| Formula | Case | Theory | Remark | Absolute IR intensity A per cell (E-field perpendicular to the surface) [km/mol] |
|---|---|---|---|---|
| α-cristobalite SiO2(101) with 4.9 single silanols per nm² | band of the Si-O stretch of OH bonded to Hf and Si (one mode per cell) at the reacting site before the step O-HfCl3* + O → O-HfOCl2* + Cl (earlier: HfCl4 binds at O-H and loses Cl as HCl), 1.6 nm² cell | rev-vdW-DF2 | not checked against measurements; less sure, as it couples to atoms that were held | 30 |